* Si-I, Te_Si-Pt_Si complex, charge +1, spin 1/2, about Cs symmetry, nucleus: Te with 3 Si at 2.57 Å and 1 Pt at 2.59 Å, part of the defect, 2.59 Å from the atom with the most spin: DD-PBE0 on HSE06 geometries ∫(ρ↑ − ρ↓) dV over the atom's Voronoi cell 0.014 electrons